- monoclinic MnSe4Te (P2/m, monoclinic): r2SCAN+rVV10 net magnetic moment μ 0.5 μB/atom